Calculated properties

When a neutral Sb vacancy in Cu3SbSe4 [P-43m] (32-atom cell) is calculated with DFT (LDA), the DOS within ~0.4 eV of E_F is 0.604 states/eV per atom.

We ran hybrid DFT (HSE06) on Al-site Ge (Ge_Al) (8-fold site) in Al₄RhIr₂Ti [R3̄m] (sublattice concentration 1/16) (remark: not the ground state; doubtful: the cells may be in different spin or electronic states, so their differences needn't come from the stated change) and found that its DOS within ~0.4 eV of E_F is 0.266 states/eV per atom, its spin polarization near E_F is 6.69 %, its net μ_spin per cell is 2.456 μ_B and its highest spin moment of any atom is 0.712 μ_B.

When Si-site Pb (Pb_Si) (site 2 of 3) in SnPt₃La₂Si₄ [C222] (sublattice concentration 1/12) is calculated with mBEEF, the DOS within ~0.4 eV of E_F is 0.326 states/eV per atom.

When Al27Cu2Ni16 [Cm] (middle pair) is calculated with HISS, the DOS within ~0.4 eV of E_F is 0.189 states/eV per atom.

We ran DFT (r2SCAN) on CrMoP₄ [Cm] and found that its DOS within ~0.4 eV of E_F is 0.283 states/eV per atom.

We ran HSE12s on Rh₃Zr₂Si [R3̄m] and found that its DOS within ~0.4 eV of E_F is 0.475 states/eV per atom.

We ran DFT (r2SCAN) on C-site Si (Si_C) (next to 2 Ti and 4 Zr) in Ti₂ZrC₃ [I4/mmm] (sublattice concentration 1/15) and found that its DOS within ~0.4 eV of E_F is 0.154 states/eV per atom.

When LuY₇AsP₃Te₄ [C2] (dopant pair: middle) is calculated with DFT (r2SCAN), the DOS within ~0.4 eV of E_F is 0.344 states/eV per atom and the pair interaction energy E_int (negative values indicate attraction) is -0.010 eV.

When TiZrHf₂N₄ [P4/mmm] is calculated with SOGGA, the DOS within ~0.4 eV of E_F is 0.376 states/eV per atom.

When PtAl₇Fe₈ [Fd3̄m] (distant dopant pair) is calculated with hybrid DFT (HSE06), the DOS within ~0.4 eV of E_F is 0.259 states/eV per atom, the spin polarization near E_F is -12.49 %, the net μ_spin per cell is 36.03 μ_B and the highest spin moment of any atom is 2.538 μ_B.

When WTaS₃Se [Cm] is calculated with rVV10, the DOS within ~0.4 eV of E_F is 0.509 states/eV per atom, the Voigt–Reuss–Hill shear modulus is 32.27 GPa, the E_Hill is 80.88 GPa and the polycrystalline Poisson's ratio ν (Hill average) is 0.253.

We ran HSE12s on Pd₂NiCoZr₂Ge₃ [Amm2] and found that its DOS within ~0.4 eV of E_F is 0.441 states/eV per atom.

We ran hybrid DFT (HSE06) on a neutral Ag antisite on the Se site (Ag_Se) (next to 1 Ag and 3 Mo) in AgMo₆Se₈ [R3̄] (supercell of 30 atoms) and found that its DOS within ~0.4 eV of E_F is 0.422 states/eV per atom.

When WRu2Al [Fm-3m] is calculated with SG4, the DOS within ~0.4 eV of E_F is 1.032 states/eV per atom.

When SrMg2Rh2 [I4/mmm] is calculated with optB88-vdW, the DOS within ~0.4 eV of E_F is 0.554 states/eV per atom.

When a neutral Hf vacancy defect (Vac_Hf) in ZrHfGe₂ [R3̄m] (supercell of 52 atoms) is calculated with AM05, the DOS within ~0.4 eV of E_F is 0.348 states/eV per atom.

When As-site Bi (Bi_As) (9-fold site) in Rh₆CaAs₄ [P6̄m2] (sublattice concentration 1/12) is calculated with hybrid DFT (HSE06), the DOS within ~0.4 eV of E_F is 0.351 states/eV per atom.

We ran LAK on MoTaSSe₃ [P3m1] and found that its DOS within ~0.4 eV of E_F is 0.327 states/eV per atom.

We ran hybrid DFT (HSE06) on Ga₂In₆Sr [P4/mmm] and found that its DOS within ~0.4 eV of E_F is 0.377 states/eV per atom.

We ran hybrid DFT (HSE06) on Mn-site Ta (Ta_Mn) in Ga₄Mn [R3̄m] (sublattice concentration 1/6) and found that its DOS within ~0.4 eV of E_F is 0.179 states/eV per atom, its spin polarization near E_F is 4.44 %, its net μ_spin per cell is 1.133 μ_B and its highest spin moment of any atom is 2.686 μ_B.

When Mn2Co5 [C2/m] is calculated with DFT (PBEsol), the DOS within ~0.4 eV of E_F is 1.329 states/eV per atom, the spin polarization near E_F is -29.65 % and the highest spin moment of any atom is 1.643 μ_B.

We ran hybrid DFT (HSE06) on Sc substituting for Hf (3-fold site) in Hf5Co2Sb [Fmmm] (1 in 20) and found that its DOS within ~0.4 eV of E_F is 0.673 states/eV per atom.

We ran hybrid DFT (HSE06) on TiTaSe4 [C2/m] and found that its DOS within ~0.4 eV of E_F is 0.273 states/eV per atom.

We ran hybrid DFT (HSE06) on NaRuO3 [C2/m] and found that its DOS within ~0.4 eV of E_F is 0.212 states/eV per atom.